Computed values

At the r2SCAN level, V_O defect in the interface region of a-Al₂O₃ on a-InGaZn₄O₇ (3.0 Å deep in the a-Al₂O₃ layer measured from interface 1, bonded to 3 Al) (remark: one site in one model; one charge is only metastable; the defect moves or rebonds away from this site; not converged with the cell's size; a lower structure may be missing; the same calculation in HSE06 missed its lab check) shows a (+2/0) charge transition level above the VBM of amorphous InGaZn₄O₇ of 2.83 eV. At the TASK level, Ga substituting for Hf near the a-HfO₂/a-InGaZn₄O₇ interface (3.8 Å deep in the a-HfO₂ layer measured from interface 1, bonded to 7 O) (remark: one site in one model; a metastable level in HSE06; includes a wider rearrangement of the stack; not converged with the cell's size; its depth differs with its charge; the same calculation in HSE06 missed its lab check) shows a (+1/0) charge transition level above the VBM of amorphous InGaZn₄O₇ of 0.90 eV and a (0/-1) charge transition level above the VBM of amorphous InGaZn₄O₇ of 0.12 eV.